{"compound": "amorphous SiO₂ bearing 2.1 trimethylsiloxy (OSiMe3) groups and 2.1 OH per nm²", "system": "C atom (in C11H20O2; bonded to 2 C and O) of reacted 2,2,6,6-tetramethyl-3,5-heptanedione (enol) (turned into C12H23O2 (with CH3 from the slab, on Si)), surface coverage 0.69 nm⁻²", "method": "r2SCAN ΔSCF on r2SCAN+rVV10 geometries", "remark": "its lab check passed, but had no case like this; one small patch, and a learned potential made the glass; the surface is metastable, as it has a lower form; other products may be lower", "core-level C 1s binding energy (from the vacuum level of the adsorbate-free surface, calibrated to one measured line) [eV]": 290.53}
{"compound": "adsorbate-free Ru (0001) facet", "system": "C atom (bonded to 3 H and Al) of intact adsorbed AlMeCl2, surface coverage 0.99 nm⁻²", "method": "r2SCAN ΔSCF on r2SCAN+rVV10 geometries", "remark": "its lab check passed, but had no case like this; at best metastable, as a reacted form is lower", "core-level C 1s binding energy (from the Fermi level, calibrated to one measured line) [eV]": 282.85}
{"compound": "bare Cu(111)", "system": "C atom (in C3H9Si; bonded to 3 H and Si; one of 3 alike) of the adsorbed product of the step SiHMe3 → SiMe3* + H*, coverage 1.14 per nm²", "method": "r2SCAN ΔSCF on r2SCAN+rVV10 geometries", "remark": "its lab check passed, but had no case like this; the product may have lower forms", "core-level C 1s binding energy (from the Fermi level, calibrated to one measured line) [eV]": 283.56}
{"compound": "(NH₂ + H)/Si(100)-(2×1) (one pair per dimer, all NH₂ on one side of the row)", "system": "C atom (in C5H2F6O2; bonded to 3 F and C; one of 2 alike) of reacted hexafluoroacetylacetone (enol) (inserted into a surface Si-Si bond), surface coverage 0.85 nm⁻²", "method": "PBEsol ΔSCF on r2SCAN+rVV10 geometries", "remark": "its lab check passed, but had no case like this; other products may be lower; less sure, as electrons probably drifted into a level that the hole pulls down", "core-level C 1s binding energy (from the vacuum level of the adsorbate-free surface, calibrated to one measured line) [eV]": 296.59}
{"compound": "hydroxylated bixbyite In₂O₃(111) surface with 3.4 bridging OH groups per nm²", "system": "C atom (in C8H25HfN4; bonded to 3 H and N; one of 8 alike) of reacted Hf(NMe2)4 (turned into C8H25HfN4 (with H from the slab, on In and O)), surface coverage 0.56 nm⁻²", "method": "HSE06 ΔSCF on r2SCAN+rVV10 geometries", "remark": "its lab check passed, but had no case like this; other products may be lower", "core-level C 1s binding energy (from the vacuum level of the adsorbate-free surface, calibrated to one measured line) [eV]": 289.81}
{"compound": "adsorbate-free Rh (111) facet", "system": "C atom (in C8H13Pt; bonded to 3 C and Pt) of the adsorbed product of the step Pt(MeCp)Me3 → Pt(MeCp)Me2* + Me*, surface coverage 1.01 nm⁻²", "method": "RPBE ΔSCF on r2SCAN+rVV10 geometries", "remark": "its lab check passed, but had no case like this; the product may have lower forms; a charge-transfer final state, so the main line may lie higher", "core-level C 1s binding energy (from the Fermi level, calibrated to one measured line) [eV]": 283.96}
{"compound": "bare α-Al₂O₃ (0001) substrate", "system": "C atom (bonded to 3 H and C; C-C 1.54 Å) of intact adsorbed Ta(NtBu)(NEt2)3, surface coverage 0.73 nm⁻²", "method": "PBEsol ΔSCF on r2SCAN+rVV10 geometries", "remark": "its lab check passed, but had no case like this; partly dissociated, with a bond stretched by over 18%", "core-level C 1s binding energy (from the vacuum level of the adsorbate-free surface, calibrated to one measured line) [eV]": 290.43}
{"compound": "bare Ge(100), with buckled dimers (p(2×2))", "system": "C atom (bonded to 3 H and N; one of 8 alike) of intact adsorbed Sn(NMe2)4, coverage 0.78 per nm²", "method": "PBEsol ΔSCF on r2SCAN+rVV10 geometries", "remark": "its lab check passed, but had no case like this; at best metastable, as a reacted form is lower; less sure, as electrons probably drifted into a level that the hole pulls down", "core-level C 1s binding energy (from the vacuum level of the adsorbate-free surface, calibrated to one measured line) [eV]": 290.97}
{"compound": "hydroxylated (0001) slab of wurtzite ZnO (bridging OH: 5.6 nm⁻²)", "system": "C atom (in C2H5; bonded to 2 H and C, and to Zn of the surface) of reacted ZnEt2 (split into C2H5Zn (on O) and C2H5 (on Zn)), surface coverage 0.92 nm⁻²", "method": "r2SCAN ΔSCF on r2SCAN+rVV10 geometries", "remark": "its lab check passed, but had no case like this; the slab has an unscreened polarization field; the slab's own field lowers the top's lines by roughly 0.2 eV against the substrate's; other products may be lower", "core-level C 1s binding energy (from the vacuum level of the adsorbate-free surface, calibrated to one measured line) [eV]": 286.43}
{"compound": "Si₃N₄(0001) (β phase, NH₂: 6.0 nm⁻², NH: 6.0 nm⁻²)", "system": "C atom (in C4FeO4; bonded to O and Fe; one of 4 alike) of the adsorbed product of the step Fe(CO)5 → Fe(CO)4* + CO, surface coverage 0.67 nm⁻²", "method": "HSE06 ΔSCF on r2SCAN+rVV10 geometries", "remark": "its lab check passed, but had no case like this; the product may have lower forms; less sure, as electrons probably drifted into a level that the hole pulls down", "core-level C 1s binding energy (from the vacuum level of the adsorbate-free surface, calibrated to one measured line) [eV]": 291.19}
{"compound": "bare, distorted (100) surface of cubic TaN", "system": "C atom (bonded to 2 H and C, and to Ta of the surface; one of 2 alike) of intact adsorbed C2H4, surface coverage 0.65 nm⁻²", "method": "r2SCAN ΔSCF on r2SCAN+rVV10 geometries", "remark": "its lab check passed, but had no case like this; the thin slab distorts; the surface is metastable, as it has a lower form; the slab is probably too thin, so it may be 0.4 eV off", "core-level C 1s binding energy (from the Fermi level, calibrated to one measured line) [eV]": 283.18}
{"compound": "(1̄11)-oriented monoclinic HfO₂ after surface hydroxylation (2.3 × 10¹⁴ terminal and 2.3 × 10¹⁴ bridging OH groups/cm²)", "system": "C atom (in C4H10Ga; bonded to 2 H, C and Ga; one of 2 alike) of the adsorbed product of the step O-H* + GaEt3 → O-GaEt2* + C2H6, surface coverage 0.76 nm⁻²", "method": "HSE06 ΔSCF on r2SCAN+rVV10 geometries", "remark": "its lab check passed, but had no case like this; the product may have lower forms", "core-level C 1s binding energy (from the vacuum level of the adsorbate-free surface, calibrated to one measured line) [eV]": 288.80}